formula; symmetry; case; functional; remark; result
monolayer of MoS2 with S replaced by Cl at 1.4 per nm²; -; recoil ejection of Mo from the surface, Mo pushed directly away from the surface along its normal, 5 Mo-S and 1 Mo-Cl bonds holding it, 1.77 Å beneath the uppermost atom, 1.40 nm² cell at 0 K; PBEsol on r²SCAN geometries; not checked against measurements; frozen-atom removal energy (to take neutral Mo far away with every atom frozen) 12.73 eV
gas-phase conversion of GeCl3OH to GeCl2(OH)2 via protonolysis by H2O with release of HCl; -; -; transition-state theory with Eckart tunneling on PBE0-D3(BJ)//ωB97X-D3(BJ); the same calculation in ωB97M-V missed its lab check on rates; "log10 of the rate constant in cm³ molecule⁻¹ s⁻¹ (100 °C, high-pressure limit) -23.6; log10 of the rate constant in cm³ molecule⁻¹ s⁻¹ (200 °C, high-pressure limit) -21.6; log10 of the rate constant in cm³ molecule⁻¹ s⁻¹ (300 °C, high-pressure limit) -20.3; log10 of the rate constant in cm³ molecule⁻¹ s⁻¹ (400 °C, high-pressure limit) -19.4"
cubic indium(III) oxide; -; Ga replacing In paired with Mo replacing In, charge +1, spin 1, on the In site with 6 O at a mean 2.18 Å and the In site with 6 O at a mean 2.19 Å, about C1 symmetry, nucleus: O with 1 Mo at 2.00 Å, 1 Ga at 2.24 Å and 2 In at 2.24 to 2.27 Å, 2.0 Å from the atom with the most spin; DD-PBE0 on HSE06 geometries; -; "isotropic ¹⁷O hyperfine coupling a 1.22 MHz; axial ¹⁷O hyperfine coupling b (A∥ = a + 2b) -3.13 MHz; net spin on the atom (in its Voronoi cell) 0.041 electrons"
Ga-Zn-O in the amorphous phase (Ga:Zn at. ratio 1:1); -; Zn atom (bonded to 5 O at 2.02 to 2.22 Å), defect-free, melt-quenched sample 5; DFT (r2SCAN); "such values missed their lab check; a learned potential made the glass"; "quadrupole coupling C_Q of ⁶⁷Zn 11.1 MHz; field-gradient asymmetry η 0.52"
gaseous NiHI; -; name: hydridoiodonickel; binary-encounter-Bethe (BEB) theory on G0W0 levels//ωB97X-D3(BJ); not checked against measurements; "peak total electron-impact ionization cross section 9.18 Å²; electron energy at the peak of the ionization cross section 64 eV"
corundum (aluminum oxide); -; Os replacing Al, charge +3, spin 1, about C1 symmetry, nucleus: O with 1 Os at 1.94 Å and 3 Al at 1.94 to 2.15 Å, 1.94 Å from the atom with the most spin; r²SCAN on HSE06 geometries; in a test radical the isotropic part was over 25% off the all-electron value; "isotropic ¹⁷O hyperfine coupling a -5.12 MHz; axial ¹⁷O hyperfine coupling b (A∥ = a + 2b) -5.17 MHz"
adsorbed Ir(CO)2 on Ir(100); -; -; optB88-vdW//rev-vdW-DF2; the same calculation in rev-vdW-DF2 missed its lab check; formation energy (against Ir(s), CH4(g), H2O(g) and H2(g)) 1.89 eV
reaction MoCp(CO)2(NO)* → MoCp(CO)(NO)* + CO* on Mo(110) precovered with 9.1 CO per nm²; -; slab area 1.75 × 10⁻¹⁴ cm² per cell; optB88-vdW//rev-vdW-DF2; "the same calculation in rev-vdW-DF2 missed its lab check on clean surfaces' barriers; the barrier may be too high, as the path starts above the reactants' lowest state; any barrier to entering the layer is left out"; energy of the transition state relative to the gas-phase reactant -3.34 eV
beta-silicon nitride; -; C replacing Si paired with Ge replacing Si, charge +1, spin 1/2, about C1 symmetry, nucleus: N with 2 Si at 1.73 to 1.74 Å and 1 Ge at 1.82 Å, 2.74 Å from the atom with the most spin; r²SCAN on HSE06 geometries; -; "quadrupole coupling eQVzz/h of ¹⁴N -2.18 MHz; net spin on the atom (in its Voronoi cell) 0.091 electrons"
monoclinic ZrO2(010) between TiN(001) electrodes with 5.5 more O per nm²; -; "added O atom (bonded to 1 Ti at 1.75 Å and 2 Zr at 2.30 to 2.38 Å; 2.5 Å into the monoclinic ZrO2(010) from the electrode's outer plane) at interstitial O (2.5 Å into the monoclinic ZrO2(010) from the electrode's outer plane) in a stack"; DFT (r2SCAN); "one small model of the interface; includes a wider rearrangement of the stack; atoms move off their sites"; "Bader charge of O (ground state) -1.12 e; gain of electrons on the atom with a core hole (in the bands within about 1 eV of the Fermi level) 0.00"
monoclinic gallium(III) oxide; -; In replacing Ga paired with Mg replacing Ga, charge +1, spin 1, on the Ga site with 6 O at a mean 2.00 Å and the Ga site with 6 O at a mean 2.00 Å, about C1 symmetry, nucleus: Ga with 4 O at 1.81 to 1.92 Å, 1.92 Å from the atom with the most spin; PBEsol on HSE06 geometries; the isotropic part lacks core polarization; "isotropic ⁶⁹Ga hyperfine coupling a -31.9 MHz; axial ⁶⁹Ga hyperfine coupling b (A∥ = a + 2b) 0.97 MHz"
4H-SiC slab with SiO2-covered polar surfaces; -; "Si atom (bonded to 1 N at 1.78 Å and 3 C at 1.91 to 1.94 Å; bonded to the added N; 1.3 Å into the 4H-SiC from the interface at the C face (000-1) of 4H-SiC) at a C dangling bond (backed by three Si) with N in place of the C (charge 0; 0.9 Å into the 4H-SiC from the interface at the C face (000-1) of 4H-SiC) in a stack"; HSE06 ΔSCF; "atoms' shifts narrowly missed their lab check; one small model of the interface; the frozen core made Si's shifts 12% too large in test molecules"; core-level Si 2p binding-energy shift (relative to the mean line inside the 4H-SiC without the defect) 0.78 eV
magnesium aluminum oxide; Fd-3m; cleavage fracture on (111) planes, spinel structure, a corrugated cut whose sides interlock by 0.65 Å, with Mg outermost on one side and O on the other; r²SCAN+rVV10 on r²SCAN geometries; "not checked against measurements; may depend on the slab's thickness"; relaxed work of separation (both faces together, in the 1×1 cell) 5.98 J/m²
In-Ga-O in the amorphous phase (In:Ga at. ratio 1:2); -; "O atom (bonded to 3 In and 1 Ga; 2.80 Å from the defect) at an O vacancy (charge +2; the missing O was bonded to 2 In and 2 Ga; nearest metals In at 2.0 Å, Ga at 2.3 Å, Ga at 2.4 Å, In at 2.5 Å and In at 3.5 Å)"; DFT (r2SCAN); "not checked against measurements; a learned potential made the glass; without the cell's charged background, about 0.2 eV higher per unit of positive charge; with the core hole its sign may differ"; "initial-state O 1s binding-energy shift (relative to its element's mean in the defect-free film) 0.24 eV; initial-state O 1s binding-energy shift (relative to the same atom without the defect) 0.23 eV"
bare MgO(100); -; reaction Mg(OiPr)2* + 2 H* (on O) → Mg vacancy holding 2 H + Mg(OiPr)2(g) at a top Mg atom (originally bonded to 5 O), 1.41 nm² cell; HSE06-D3(BJ)//r²SCAN+rVV10; "not checked against measurements; a state may be metastable"; desorption energy of the etch product 4.65 eV
galena (PbS); Fm-3m; Br on S's site, in the growth that favours it most, with chemical potentials relative to the elements of -1.59 eV for Br and -1.34 eV for S; r²SCAN+rVV10 with HSE06 band edges; not checked against measurements; "formation energy with Fermi level at valence band top (charge +1) -0.35 eV; formation energy with Fermi level in mid gap 0.05 eV"
a-SiO2 with OH:Si = 1:6 (Si36O75H6 cell); -; reaction Si-OH + CH3OH → Si-OCH3 + H2O of one molecule with one Si-OH bond, one representative site: d(Si–O) = 1.61 Å, ∠Si–O–H = 127°, attacked Si neighbors 4 O, leaving O neighbors 1 H + 1 Si; r²SCAN+rVV10; "barely checked against measurements; the glass is a bond-switching model; probably about 0.2 eV too low, to judge by coupled cluster on molecules; the highest of 2 saddles; a higher saddle may lie on the way"; "transition-state energy (relative to the free gas and the empty glass) 0.99 eV; activation barrier (from the molecule's lowest state beside the bond) 1.54 eV"
Cl_i in a-In-Zn-O (In:Zn = 1:1); -; per-site values, averaged; HSE06 + transition-state theory with r²SCAN prefactors; "a learned potential made the glass; not checked against measurements; a lower hop is often missed; one hop doesn't show how mobile it is"; "log10 of the lowest-barrier hop's rate per second (charge -1, Cl moves to another place, at 100 °C) -4.2; log10 of the lowest-barrier hop's rate per second (charge -1, Cl moves to another place, at 250 °C) 0.7; log10 of the lowest-barrier hop's rate per second (charge -1, Cl moves to another place, at 400 °C) 3.3"
protonolysis reaction MoF6 + CH3C(O)OH → Mo(CH3C(O)O)F5 + HF in the gas phase; -; -; ωB97X-D3(BJ); -; "reaction entropy at 298 K and 1 bar -1.8 J/(mol K); zero-point contribution to the reaction enthalpy -9.2 kJ/mol"
polar orthorhombic hafnia; Pca21; Mg replacing Hf paired with Si replacing Hf, charge -3, C1 symmetry, local vibrational mode: the 2nd highest of 2, mainly a stretch of O-Si; HSE06 at r²SCAN's lattice; "its lab check passed, but had no case like this; may lie within the host's longitudinal optical band"; harmonic wavenumber 831 cm-1
SiCl4 adsorbed on Si-terminated Mo3Si(110) precovered with 8.9 O per nm²; -; slab area 1.35 × 10⁻¹⁴ cm² per cell; RPBE//rev-vdW-DF2; "the same calculation in rev-vdW-DF2 missed its lab check on clean surfaces; the layer has a lower arrangement that the search missed"; "adsorption energy (negative if bound) 0.26 eV; change in adsorption energy from the clean surface (positive if weaker) -0.04 eV"
Nb2O5 in non-crystalline form; -; reaction Nb-O + NH3 → Nb-NH2 + H-O of one molecule with one Nb-O bond, min. found across such bonds; PBE0-D3(BJ) on r²SCAN+rVV10 geometries; "barely checked against measurements; a learned potential made the glass; probably about 0.2 eV too low, to judge by coupled cluster on molecules; the search is unsure in glasses with a metal"; transition-state energy (relative to the free gas and the empty glass) -0.19 eV
NH2 on the DMBD-covered Ru(10-15) surface (1.2 DMBD nm⁻²); -; 1.69 nm² cell, dmbd: 2,3-dimethylbutadiene; optB88-vdW//rev-vdW-DF2; "the same calculation in rev-vdW-DF2 missed its lab check on clean surfaces; the clean surface's cell may differ in width"; change in adsorption energy from the clean surface (positive if weaker) 0.01 eV
a 3-atom In cluster on bare GaAs(110); -; lowest flat-lying form; r²SCAN+rVV10; the flat form isn't level; "shortest In-In distance within the cluster 3.01 Å; shortest distance to a surface Ga atom 2.78 Å; net Bader charge on the cluster 0.98 e; net Hirshfeld spin moment on the cluster 0.5 μB; adhesion energy against the free cluster frozen in this shape (positive if bound) 4.03 eV"